Relaxed structures from a DFT study of Ti on Ge's site at the 30° Shockley partial in Ge (Fd-3m)

They can include metastable forms and reference structures, such as a clean host or a free molecule. Learned potentials proposed many of the starting structures, and made any amorphous part.

The defect in the dipole's cell (Ge575Ti, charge +2), relaxed in r2SCAN:
576
Lattice="21.4749 -19.7064 0.976 20.3655 19.7064 -0.8394 0 0 16.0607" pbc="T T T"
Ge 12.511 9.421 -0.333
Ge 28.774 10.25 -0.276
Ge 17.222 6.145 -0.16
Ge 26.498 6.959 -0.177
Ge 19.522 9.418 -0.152
Ge 26.473 9.412 -0.196
Ge 14.85 10.231 -0.218
Ge 14.874 12.702 -0.2
Ge 17.279 3.685 -0.086
Ge 24.256 3.684 -0.06
Ge 24.191 6.14 -0.129
Ge 19.543 6.957 -0.131
Ge 21.842 10.233 -0.148
Ge 21.849 12.694 -0.122
Ge 17.213 13.512 -0.133
Ge 24.164 13.514 -0.149
Ge 17.274 15.976 -0.057
Ge 24.202 15.973 -0.081
Ge 21.951 2.863 -0.039
Ge 19.612 16.805 -0.032
Ge 19.756 -0.412 0.099
Ge 15.198 0.405 0.082
Ge 22.058 0.405 0.085
Ge 29.235 0.443 0.097
Ge 17.592 -3.686 0.227
Ge 19.898 -2.869 0.204
Ge 12.931 -0.427 0.159
Ge 12.97 -2.899 0.29
Ge 26.925 -2.842 0.296
Ge 29.331 -6.948 0.437
Ge 10.746 -6.299 0.461
Ge 31.661 -6.096 0.537
Ge 10.738 -3.892 0.458
Ge 31.675 -3.601 0.486
Ge 8.409 -7.022 0.583
Ge 6.138 -2.891 0.696
Ge 34.069 -2.894 0.792
Ge 6.2 -0.406 0.87
Ge 34.074 -0.426 1.008
Ge 3.94 0.431 0.971
Ge 41.268 -0.427 1.115
Ge 38.975 0.42 1.161
Ge 4.231 2.889 1.205
Ge 6.599 3.69 1.281
Ge 6.647 6.157 1.373
Ge 34.542 3.784 1.474
Ge 34.589 6.226 1.531
Ge 32.247 2.914 1.596
Ge 8.996 6.94 1.585
Ge 11.344 10.266 1.647
Ge 29.964 7.001 1.685
Ge 29.946 9.444 1.702
Ge 9.595 -0.65 1.792
Ge 11.432 2.812 1.756
Ge 13.753 3.67 1.837
Ge 13.709 6.136 1.751
Ge 27.672 6.146 1.817
Ge 16.037 6.956 1.83
Ge 16.025 9.422 1.804
Ge 25.312 10.226 1.819
Ge 25.311 12.679 1.84
Ge 18.46 2.863 1.945
Ge 25.435 2.866 1.947
Ge 27.736 3.689 1.888
Ge 20.712 6.138 1.887
Ge 23.026 6.953 1.878
Ge 23 9.411 1.857
Ge 18.354 10.234 1.851
Ge 18.37 12.698 1.879
Ge 20.695 13.516 1.893
Ge 23.07 16.807 1.948
Ge 25.579 0.408 2.049
Ge 20.774 3.679 1.953
Ge 20.749 15.977 1.969
Ge 16.289 -0.418 2.141
Ge 23.273 -0.413 2.078
Ge 11.745 0.385 2.138
Ge 18.592 0.407 2.102
Ge 18.759 -16.812 2.188
Ge 21.084 -15.984 2.171
Ge 21.08 -3.684 2.22
Ge 16.425 -2.875 2.233
Ge 23.395 -2.87 2.228
Ge 30.524 -0.227 2.197
Ge 21.141 -13.521 2.254
Ge 16.531 -12.68 2.301
Ge 23.469 -12.701 2.269
Ge 16.531 -10.227 2.334
Ge 23.492 -10.234 2.305
Ge 18.843 -9.415 2.298
Ge 18.821 -6.957 2.286
Ge 25.824 -6.943 2.335
Ge 21.135 -6.143 2.278
Ge 14.129 -3.708 2.296
Ge 28.147 -3.626 2.338
Ge 25.823 -9.416 2.353
Ge 14.175 -6.164 2.351
Ge 28.158 -6.109 2.418
Ge 9.579 -3.006 2.432
Ge 30.483 -2.732 2.433
Ge 30.491 -10.28 2.518
Ge 11.898 -9.459 2.458
Ge 11.882 -7.019 2.48
Ge 32.832 -6.954 2.581
Ge 7.253 -6.216 2.607
Ge 7.274 -3.776 2.65
Ge 35.178 -6.165 2.769
Ge 35.218 -3.693 2.84
Ge 7.573 0.38 2.797
Ti 32.855 0.812 2.8
Ge 37.577 -2.907 2.928
Ge 2.824 -0.426 2.971
Ge 0.537 0.419 3.03
Ge 37.778 -0.437 3.131
Ge 35.495 0.442 3.191
Ge 7.799 2.826 3.272
Ge 35.675 2.928 3.452
Ge 10.174 6.081 3.629
Ge 33.429 7.005 3.564
Ge 10.171 3.585 3.689
Ge 31.139 3.791 3.675
Ge 31.112 6.225 3.681
Ge 12.509 6.937 3.73
Ge 12.511 9.422 3.683
Ge 28.788 10.238 3.733
Ge 26.509 6.963 3.83
Ge 26.478 9.417 3.815
Ge 14.846 10.241 3.797
Ge 14.864 12.716 3.817
Ge 14.949 2.855 3.889
Ge 28.883 2.857 3.901
Ge 17.272 3.677 3.93
Ge 24.261 3.68 3.946
Ge 17.216 6.139 3.855
Ge 24.201 6.139 3.883
Ge 19.539 6.953 3.884
Ge 19.522 9.415 3.861
Ge 21.842 10.233 3.865
Ge 21.856 12.695 3.89
Ge 17.204 13.52 3.884
Ge 24.175 13.514 3.862
Ge 24.224 15.975 3.927
Ge 28.968 0.385 4.023
Ge 21.956 2.862 3.971
Ge 17.257 15.985 3.966
Ge 19.593 16.809 3.984
Ge 19.802 -0.412 4.099
Ge 26.677 -0.408 4.103
Ge 15.076 0.401 4.129
Ge 22.104 0.405 4.08
Ge 22.218 -16.816 4.172
Ge 17.632 -15.972 4.221
Ge 24.557 -15.985 4.194
Ge 17.599 -3.693 4.24
Ge 19.904 -2.871 4.215
Ge 12.766 -0.453 4.235
Ge 17.667 -13.512 4.296
Ge 24.621 -13.522 4.28
Ge 19.986 -12.7 4.27
Ge 26.96 -12.712 4.346
Ge 19.998 -10.238 4.303
Ge 22.319 -9.424 4.308
Ge 15.347 -6.971 4.346
Ge 22.301 -6.963 4.295
Ge 17.655 -6.15 4.295
Ge 24.624 -6.152 4.326
Ge 24.576 -3.692 4.258
Ge 12.971 -2.901 4.312
Ge 26.893 -2.859 4.301
Ge 13.066 -10.266 4.434
Ge 26.988 -10.241 4.374
Ge 15.368 -9.425 4.354
Ge 29.326 -9.431 4.496
Ge 29.336 -6.946 4.452
Ge 10.7 -6.171 4.483
Ge 10.682 -3.707 4.489
Ge 31.674 -3.606 4.49
Ge 8.405 -7.019 4.597
Ge 31.672 -6.098 4.556
Ge 6.182 -2.924 4.7
Ge 6.397 -0.456 4.817
Ge 34.053 -2.854 4.852
Ge 4.093 0.41 4.933
Ge 41.182 -0.421 5.139
Ge 34.35 -0.408 5.246
Ge 38.876 0.422 5.205
Ge 32.11 0.562 5.227
Ge 4.254 2.879 5.207
Ge 6.614 3.682 5.276
Ge 6.657 6.153 5.377
Ge 34.562 3.772 5.502
Ge 34.579 6.212 5.555
Ge 9.001 6.94 5.595
Ge 32.271 2.963 5.67
Ge 29.963 6.992 5.723
Ge 29.946 9.438 5.727
Ge 11.345 10.267 5.663
Ge 11.403 2.794 5.786
Ge 13.699 6.124 5.77
Ge 27.664 6.154 5.837
Ge 16.031 6.948 5.845
Ge 16.023 9.416 5.814
Ge 25.312 10.222 5.833
Ge 13.737 3.651 5.857
Ge 27.713 3.699 5.889
Ge 20.716 6.137 5.898
Ge 23.029 6.952 5.887
Ge 23 9.409 5.869
Ge 18.353 10.23 5.863
Ge 18.374 12.695 5.885
Ge 25.306 12.674 5.859
Ge 20.7 13.516 5.901
Ge 23.08 16.809 5.949
Ge 18.465 2.863 5.956
Ge 25.419 2.866 5.967
Ge 20.777 3.678 5.965
Ge 20.756 15.978 5.972
Ge 16.327 -0.419 6.107
Ge 23.236 -0.416 6.124
Ge 30.107 -0.433 6.099
Ge 18.62 0.407 6.084
Ge 25.529 0.409 6.103
Ge 18.741 -16.814 6.215
Ge 21.07 -15.987 6.191
Ge 21.074 -3.688 6.237
Ge 16.429 -2.877 6.239
Ge 23.388 -2.873 6.245
Ge 21.131 -13.525 6.272
Ge 16.524 -12.688 6.321
Ge 23.458 -12.706 6.287
Ge 23.481 -10.242 6.321
Ge 18.839 -9.42 6.316
Ge 18.815 -6.962 6.307
Ge 21.13 -6.148 6.296
Ge 14.135 -3.712 6.316
Ge 11.577 0.359 6.26
Ge 16.526 -10.234 6.353
Ge 11.896 -9.465 6.445
Ge 25.811 -9.433 6.37
Ge 11.885 -7.025 6.443
Ge 25.802 -6.968 6.35
Ge 14.179 -6.168 6.358
Ge 28.13 -6.151 6.431
Ge 28.088 -3.686 6.35
Ge 30.419 -2.854 6.44
Ge 30.493 -10.28 6.532
Ge 32.835 -6.953 6.601
Ge 7.246 -6.221 6.627
Ge 9.549 -2.996 6.579
Ge 7.253 -3.784 6.698
Ge 35.176 -6.155 6.794
Ge 35.219 -3.679 6.882
Ge 2.881 -0.421 6.917
Ge 7.392 0.418 6.916
Ge 37.578 -2.886 6.959
Ge 0.586 0.419 6.983
Ge 37.723 -0.416 7.217
Ge 9.529 -0.644 7.252
Ge 35.426 0.471 7.331
Ge 7.764 2.85 7.305
Ge 35.658 2.931 7.486
Ge 10.165 6.086 7.647
Ge 33.426 7.016 7.588
Ge 10.153 3.593 7.71
Ge 31.139 3.729 7.729
Ge 31.126 6.183 7.713
Ge 12.504 6.936 7.746
Ge 12.513 9.419 7.697
Ge 28.775 10.246 7.742
Ge 26.497 6.961 7.849
Ge 26.472 9.413 7.832
Ge 14.85 10.234 7.807
Ge 14.878 12.706 7.825
Ge 14.964 2.853 7.901
Ge 28.859 2.894 7.907
Ge 17.281 3.682 7.942
Ge 17.224 6.142 7.867
Ge 24.191 6.14 7.9
Ge 19.545 6.955 7.897
Ge 19.524 9.416 7.875
Ge 21.843 10.232 7.879
Ge 21.85 12.694 7.904
Ge 17.216 13.514 7.893
Ge 24.165 13.513 7.877
Ge 24.203 15.973 7.944
Ge 21.946 2.861 7.989
Ge 24.25 3.683 7.965
Ge 17.28 15.977 7.97
Ge 19.618 16.807 7.994
Ge 19.753 -0.414 8.129
Ge 26.711 -0.416 8.121
Ge 15.202 0.404 8.112
Ge 22.055 0.403 8.112
Ge 28.992 0.442 8.08
Ge 22.23 -16.817 8.176
Ge 17.617 -15.978 8.248
Ge 24.568 -15.99 8.196
Ge 19.896 -2.872 8.233
Ge 12.934 -0.428 8.189
Ge 17.663 -13.518 8.317
Ge 24.626 -13.527 8.288
Ge 19.981 -12.702 8.288
Ge 19.997 -10.241 8.32
Ge 22.317 -9.426 8.325
Ge 22.301 -6.965 8.312
Ge 24.623 -6.153 8.342
Ge 17.644 -6.148 8.313
Ge 17.591 -3.69 8.257
Ge 24.567 -3.691 8.276
Ge 12.97 -2.899 8.32
Ge 26.887 -2.871 8.322
Ge 26.966 -12.723 8.356
Ge 26.987 -10.251 8.388
Ge 15.362 -9.426 8.371
Ge 15.336 -6.973 8.364
Ge 13.05 -10.242 8.452
Ge 29.324 -9.438 8.512
Ge 29.326 -6.954 8.469
Ge 10.746 -6.3 8.49
Ge 10.739 -3.892 8.488
Ge 31.662 -3.611 8.523
Ge 8.41 -7.025 8.606
Ge 31.663 -6.104 8.572
Ge 6.138 -2.891 8.721
Ge 34.033 -2.835 8.888
Ge 6.199 -0.405 8.892
Ge 3.939 0.432 8.99
Ge 41.29 -0.426 9.124
Ge 39.005 0.418 9.179
Ge 4.231 2.888 9.232
Ge 34.238 -0.381 9.341
Ge 6.599 3.689 9.31
Ge 6.647 6.156 9.403
Ge 34.558 3.776 9.535
Ge 34.583 6.215 9.575
Ge 8.996 6.939 9.616
Ge 29.951 7.026 9.716
Ge 29.939 9.463 9.731
Ge 11.346 10.262 9.677
Ge 9.593 -0.649 9.82
Ge 11.432 2.812 9.786
Ge 32.255 3.003 9.761
Ge 13.71 6.135 9.78
Ge 16.029 9.416 9.827
Ge 25.312 10.227 9.849
Ge 13.754 3.669 9.867
Ge 27.709 3.704 9.92
Ge 20.713 6.138 9.917
Ge 27.664 6.16 9.851
Ge 16.04 6.952 9.856
Ge 23.027 6.953 9.908
Ge 23 9.411 9.886
Ge 18.356 10.232 9.878
Ge 18.376 12.695 9.903
Ge 25.31 12.68 9.869
Ge 20.7 13.515 9.92
Ge 18.461 2.863 9.977
Ge 25.416 2.868 9.98
Ge 20.775 3.678 9.986
Ge 20.757 15.976 9.994
Ge 23.076 16.807 9.975
Ge 23.241 -0.416 10.126
Ge 30.081 -0.398 10.125
Ge 18.598 0.407 10.138
Ge 25.532 0.41 10.106
Ge 18.769 -16.816 10.223
Ge 21.088 -15.985 10.2
Ge 16.294 -0.417 10.174
Ge 11.743 0.385 10.168
Ge 21.141 -13.524 10.283
Ge 16.526 -12.684 10.34
Ge 23.466 -12.708 10.299
Ge 23.484 -10.244 10.335
Ge 18.84 -9.418 10.33
Ge 18.817 -6.961 10.319
Ge 21.13 -6.147 10.31
Ge 14.131 -3.706 10.326
Ge 21.072 -3.688 10.253
Ge 16.427 -2.875 10.264
Ge 23.385 -2.873 10.264
Ge 16.528 -10.232 10.368
Ge 25.813 -9.432 10.384
Ge 25.801 -6.967 10.366
Ge 14.175 -6.162 10.381
Ge 28.129 -6.149 10.449
Ge 28.085 -3.683 10.372
Ge 32.235 0.645 10.399
Ge 30.492 -10.282 10.549
Ge 11.896 -9.456 10.491
Ge 11.882 -7.016 10.511
Ge 9.578 -3.006 10.46
Ge 30.406 -2.829 10.457
Ge 32.842 -6.959 10.61
Ge 7.252 -6.216 10.632
Ge 7.272 -3.775 10.676
Ge 35.19 -6.172 10.797
Ge 7.567 0.379 10.826
Ge 35.24 -3.703 10.872
Ge 37.607 -2.9 10.958
Ge 2.836 -0.426 10.993
Ge 0.554 0.419 11.049
Ge 37.894 -0.441 11.174
Ge 35.64 0.405 11.245
Ge 7.797 2.825 11.302
Ge 35.703 2.886 11.477
Ge 33.432 7.016 11.603
Ge 10.17 3.583 11.719
Ge 31.102 3.89 11.733
Ge 10.173 6.08 11.659
Ge 31.094 6.298 11.727
Ge 12.513 9.418 11.713
Ge 12.509 6.934 11.761
Ge 26.476 9.422 11.849
Ge 14.852 10.225 11.821
Ge 28.783 10.251 11.764
Ge 14.878 12.693 11.836
Ge 14.949 2.855 11.92
Ge 28.875 2.892 11.922
Ge 17.216 6.14 11.885
Ge 24.198 6.142 11.917
Ge 19.539 6.954 11.915
Ge 26.505 6.969 11.867
Ge 19.522 9.416 11.892
Ge 21.842 10.233 11.896
Ge 21.857 12.695 11.92
Ge 17.213 13.508 11.911
Ge 24.175 13.514 11.893
Ge 21.954 2.864 12.007
Ge 17.273 3.678 11.961
Ge 24.258 3.683 11.986
Ge 17.277 15.97 11.988
Ge 24.224 15.976 11.958
Ge 19.609 16.804 12.012
Ge 19.803 -0.41 12.143
Ge 22.105 0.408 12.136
Ge 28.924 0.422 12.111
Ge 22.224 -16.816 12.201
Ge 24.561 -15.986 12.223
Ge 26.656 -0.41 12.154
Ge 15.076 0.402 12.159
Ge 17.637 -15.978 12.251
Ge 17.676 -13.519 12.327
Ge 24.623 -13.523 12.311
Ge 19.99 -12.7 12.299
Ge 19.999 -10.238 12.335
Ge 22.319 -9.424 12.339
Ge 22.3 -6.963 12.327
Ge 17.656 -6.147 12.328
Ge 17.6 -3.69 12.273
Ge 24.57 -3.691 12.294
Ge 12.971 -2.899 12.342
Ge 19.905 -2.868 12.251
Ge 26.886 -2.862 12.343
Ge 12.765 -0.451 12.265
Ge 26.961 -12.713 12.376
Ge 26.988 -10.242 12.405
Ge 15.37 -9.418 12.385
Ge 15.349 -6.966 12.377
Ge 24.622 -6.151 12.358
Ge 13.07 -10.258 12.467
Ge 29.327 -9.432 12.527
Ge 29.337 -6.948 12.482
Ge 10.698 -6.166 12.513
Ge 10.68 -3.704 12.519
Ge 31.687 -3.605 12.522
Ge 8.402 -7.009 12.627
Ge 31.675 -6.098 12.577
Ge 6.183 -2.925 12.731
Ge 6.394 -0.457 12.849
Ge 34.083 -2.866 12.875
Ge 4.089 0.409 12.968
Ge 32.325 0.633 12.972
Ge 34.473 -0.43 13.221
Ge 41.242 -0.429 13.177
Ge 38.962 0.417 13.235
Ge 4.254 2.878 13.239
Ge 6.614 3.681 13.308
Ge 6.656 6.152 13.409
Ge 34.597 3.775 13.51
Ge 32.303 2.993 13.629
Ge 34.6 6.215 13.581
Ge 9.001 6.939 13.626
Ge 11.344 10.267 13.692
Ge 11.401 2.794 13.817
Ge 13.698 6.123 13.801
Ge 29.95 7.034 13.765
Ge 16.024 9.414 13.847
Ge 29.94 9.469 13.764
Ge 13.736 3.651 13.888
Ge 27.718 3.701 13.93
Ge 20.714 6.14 13.931
Ge 27.665 6.158 13.872
Ge 16.031 6.947 13.876
Ge 23.027 6.954 13.921
Ge 22.999 9.411 13.902
Ge 18.354 10.229 13.895
Ge 25.311 10.224 13.867
Ge 18.375 12.693 13.92
Ge 25.305 12.676 13.892
Ge 20.701 13.514 13.935
Ge 30.3 -0.348 14.041
Ge 18.465 2.866 13.99
Ge 25.426 2.867 14.003
Ge 20.777 3.681 14
Ge 20.758 15.976 14.007
Ge 23.081 16.808 13.984
Ge 16.324 -0.418 14.139
Ge 18.615 0.41 14.12
Ge 18.759 -16.816 14.242
Ge 21.081 -15.983 14.221
Ge 23.266 -0.409 14.177
Ge 25.573 0.414 14.178
Ge 21.139 -13.521 14.301
Ge 16.537 -12.677 14.347
Ge 23.464 -12.699 14.317
Ge 18.845 -9.413 14.347
Ge 18.821 -6.956 14.339
Ge 21.135 -6.142 14.329
Ge 14.135 -3.708 14.346
Ge 21.08 -3.683 14.272
Ge 16.429 -2.875 14.27
Ge 23.395 -2.867 14.285
Ge 11.575 0.359 14.29
Ge 16.533 -10.226 14.382
Ge 23.488 -10.235 14.351
Ge 25.818 -9.421 14.401
Ge 25.815 -6.953 14.38
Ge 14.18 -6.163 14.388
Ge 28.12 -3.655 14.382
Ge 11.897 -9.454 14.474
Ge 11.885 -7.017 14.472
Ge 28.146 -6.128 14.459
Ge 30.455 -2.797 14.455
Ge 30.493 -10.281 14.563
Ge 32.836 -6.953 14.628
Ge 9.547 -2.996 14.61
Ge 7.245 -6.22 14.662
Ge 7.252 -3.783 14.731
Ge 35.19 -6.193 14.81
Ge 35.247 -3.736 14.875
Ge 37.596 -2.907 14.975
Ge 2.886 -0.422 14.963
Ge 0.592 0.417 15.037
Ge 7.389 0.417 14.95
Ge 37.796 -0.441 15.22
Ge 9.527 -0.644 15.284
Ge 35.515 0.422 15.289
Ge 7.763 2.849 15.336
Ge 35.665 2.895 15.502
Ge 33.44 7.028 15.605
Ge 10.152 3.592 15.741
Ge 31.144 3.754 15.685
Ge 10.164 6.086 15.678
Ge 31.141 6.202 15.722
Ge 12.503 6.937 15.777
Ge 14.963 2.854 15.932
Ge 28.889 2.874 15.93
Ge 22.232 -16.816 16.211
Ge 24.569 -15.989 16.229
Ge 26.874 -0.383 16.162
Ge 17.614 -15.982 16.267
Ge 17.668 -13.519 16.341
Ge 24.627 -13.525 16.32
Ge 19.986 -12.7 16.316
Ge 22.314 -6.954 16.342
Ge 17.646 -6.144 16.343
Ge 24.597 -3.672 16.307
Ge 26.966 -12.72 16.387
Ge 20.003 -10.237 16.35
Ge 26.99 -10.247 16.418
Ge 15.366 -9.419 16.399
Ge 22.324 -9.418 16.355
Ge 15.338 -6.968 16.394
Ge 24.639 -6.136 16.372
Ge 13.055 -10.232 16.477
Ge 29.325 -9.433 16.542
